| Crystal | Space group | System | Theory | Result | lab value |
|---|---|---|---|---|---|
| LaFeB₂O₆ | R-3 | - | r2SCAN+U | mass density 4.61 g/cc; energy above the convex hull of competing phases 25 meV atom⁻¹ | - |
| Ta₂CaO₆ | P-31m | - | r2SCAN+rVV10 | mass density 7.01 g/cc; energy above the convex hull of competing phases 56 meV atom⁻¹; atomisation energy per atom 7.28 eV atom⁻¹ | - |
| Ni₄Mn | I4/m | - | PBEsol | mass density 9.11 g/cc; energy above the convex hull of competing phases 31 meV atom⁻¹; electronic density of states at the Fermi level N(E_F) 1.58 per eV per atom | - |
| Ga₂AuZr | P4/mmm | - | PBEsol | mass density 10.39 g/cc; energy above the convex hull of competing phases -24 meV atom⁻¹; electronic density of states at the Fermi level N(E_F) 0.34 per eV per atom | - |
| W₃B | Cmcm | - | r2SCAN | mass density 17.62 g/cc; energy above the convex hull of competing phases 77 meV atom⁻¹; atomisation energy per atom 7.65 eV atom⁻¹; electronic density of states at the Fermi level N(E_F) 0.49 per eV per atom | - |
| zinc-blende BePo | - | - | r2SCAN+rVV10 | mass density 7.22 g/cc; energy above the convex hull of competing phases -111 meV atom⁻¹; atomisation energy per atom 3.28 eV atom⁻¹ | density 7.3 g/cm³ (sphalerite) |
| NiBi₈Si₇O₂₈ | P1 | - | r2SCAN | mass density 6.58 g/cc; energy above the convex hull of competing phases 76 meV atom⁻¹; atomisation energy per atom 5.14 eV atom⁻¹ | - |
| A15 GaMo₃ | - | - | r2SCAN | mass density 9.86 g/cc; energy above the convex hull of competing phases -118 meV atom⁻¹; atomisation energy per atom 5.12 eV atom⁻¹; electronic density of states at the Fermi level N(E_F) 0.44 per eV per atom | - |
| Y₃Te₂ | P-3m1 | - | r2SCAN+rVV10 | mass density 5.65 g/cc; energy above the convex hull of competing phases 112 meV atom⁻¹; atomisation energy per atom 4.78 eV atom⁻¹; electronic density of states at the Fermi level N(E_F) 0.60 per eV per atom | - |
| Ta | Pm-3m | without spin polarization | r2SCAN | mass density 16.48 g/cc; atomisation energy per atom 7.90 eV atom⁻¹; electronic density of states at the Fermi level N(E_F) 1.278 per eV per atom | Ta (Im-3m): density 16600 kg/m³ (at STP); Ta (phase not stated): cohesive energy 187 kcal/mol (enthalpy of atomization at 300 K) |
| HgNa₂SiTe₄ | I-4 | - | r2SCAN+rVV10 | mass density 4.75 g/cc; energy above the convex hull of competing phases 55 meV atom⁻¹; atomisation energy per atom 2.72 eV atom⁻¹ | - |
| Ba2Sr6Ni | Fm-3m | - | r2SCAN+rVV10 | mass density 3.12 g/cc; energy above the convex hull of competing phases 37 meV atom⁻¹; atomisation energy per atom 2.32 eV atom⁻¹; electronic density of states at the Fermi level N(E_F) 0.68 per eV per atom | - |
| Ge₅As₂Te₈ | P-3m1 | - | r2SCAN+rVV10 | mass density 6.33 g/cc; energy above the convex hull of competing phases 37 meV atom⁻¹; atomisation energy per atom 3.11 eV atom⁻¹ | density 6.2 g/cm³ (trigonal, direct measurement) |
| Y2PdGe | P21/m | - | r2SCAN | mass density 6.44 g/cc; energy above the convex hull of competing phases 8 meV atom⁻¹; atomisation energy per atom 5.03 eV atom⁻¹; electronic density of states at the Fermi level N(E_F) 0.17 per eV per atom | - |
| Hf₈Cr₈CdAg₇S₃₂ | Fmm2 | - | r2SCAN | mass density 5.41 g/cc; energy above the convex hull of competing phases 21 meV atom⁻¹; atomisation energy per atom 4.67 eV atom⁻¹; electronic density of states at the Fermi level N(E_F) 0.21 per eV per atom | - |
| V₄₇ZrN₂₄ | Cm | - | r2SCAN | mass density 6.23 g/cc; energy above the convex hull of competing phases 17 meV atom⁻¹; atomisation energy per atom 5.81 eV atom⁻¹; electronic density of states at the Fermi level N(E_F) 0.50 per eV per atom | - |
| BiCd3O6 | R-3 | - | r2SCAN | mass density 7.45 g/cc; energy above the convex hull of competing phases 80 meV atom⁻¹; atomisation energy per atom 3.28 eV atom⁻¹; electronic density of states at the Fermi level N(E_F) 0.61 per eV per atom | - |
| V₃Hf₃N | Fd-3m | without spin polarization | r2SCAN+rVV10 | mass density 10.93 g/cc; atomisation energy per atom 6.28 eV atom⁻¹; electronic density of states at the Fermi level N(E_F) 1.005 per eV per atom | - |
| Li3URh4 | P4/mmm | - | r2SCAN | mass density 9.90 g/cc; energy above the convex hull of competing phases 28 meV atom⁻¹; atomisation energy per atom 4.41 eV atom⁻¹; electronic density of states at the Fermi level N(E_F) 0.45 per eV per atom | - |
| MoAl₁₅Y₁₆O₄₈ | P-1 | - | r2SCAN0 | mass density 5.50 g/cc; energy above the convex hull of competing phases 10 meV atom⁻¹ | - |
| La3Mg7Ir4 | C2/m | - | PBEsol | mass density 7.63 g/cc; energy above the convex hull of competing phases 41 meV atom⁻¹; electronic density of states at the Fermi level N(E_F) 0.42 per eV per atom | - |
| SiO₂ | Cm | - | r2SCAN | mass density 1.77 g/cc; energy above the convex hull of competing phases 21 meV atom⁻¹; atomisation energy per atom 6.45 eV atom⁻¹ | SiO2 (hexagonal quartz-like): density 2.65 g/cm³; SiO2 (α-quartz, P3221): cohesive energy 1859 kJ/mol (298 K, enthalpy of atomisation from thermochemical data) |
| Ti₄Ca₄O₁₁ | Pm | - | r2SCAN | mass density 3.90 g/cc; energy above the convex hull of competing phases 56 meV atom⁻¹; atomisation energy per atom 6.37 eV atom⁻¹; electronic density of states at the Fermi level N(E_F) 0.22 per eV per atom | - |
| ordered Hg₀.₂₅Cd₀.₇₅S | P-43m | - | r2SCAN+rVV10 | mass density 5.49 g/cc; energy above the convex hull of competing phases 15 meV atom⁻¹; atomisation energy per atom 2.76 eV atom⁻¹ | - |
| VIn₂Te₄ | P-3m1 | - | r2SCAN+rVV10 | mass density 5.69 g/cc; energy above the convex hull of competing phases -5 meV atom⁻¹; atomisation energy per atom 3.38 eV atom⁻¹ | - |
| Er3GeN2 | P63/mmc | - | r2SCAN | mass density 9.91 g/cc; energy above the convex hull of competing phases 93 meV atom⁻¹; electronic density of states at the Fermi level N(E_F) 0.16 per eV per atom | - |
| BiZr₅ | P-62m | - | r2SCAN | mass density 7.86 g/cc; energy above the convex hull of competing phases 115 meV atom⁻¹; atomisation energy per atom 5.22 eV atom⁻¹; electronic density of states at the Fermi level N(E_F) 1.10 per eV per atom | - |
| ordered Zr₀.₂₅Ti₀.₇₅As | P3m1 | - | r2SCAN | mass density 6.14 g/cc; energy above the convex hull of competing phases 8 meV atom⁻¹; atomisation energy per atom 5.01 eV atom⁻¹; electronic density of states at the Fermi level N(E_F) 0.44 per eV per atom | - |
| Mg6Pt5Zn | P2/m | - | r2SCAN | mass density 10.44 g/cc; energy above the convex hull of competing phases 25 meV atom⁻¹; atomisation energy per atom 4.14 eV atom⁻¹; electronic density of states at the Fermi level N(E_F) 0.27 per eV per atom | - |
| WPd₇Se₁₆ | R-3 | - | r2SCAN+rVV10 | mass density 7.70 g/cc; energy above the convex hull of competing phases 79 meV atom⁻¹; atomisation energy per atom 3.73 eV atom⁻¹; electronic density of states at the Fermi level N(E_F) 0.45 per eV per atom | - |
| Si2BP | Pna21 | - | r2SCAN | mass density 2.68 g/cc; atomisation energy per atom 4.93 eV atom⁻¹ | - |
| NiIrSi | F-43m | - | r2SCAN | mass density 11.50 g/cc; energy above the convex hull of competing phases -10 meV atom⁻¹; atomisation energy per atom 6.04 eV atom⁻¹; electronic density of states at the Fermi level N(E_F) 0.39 per eV per atom | - |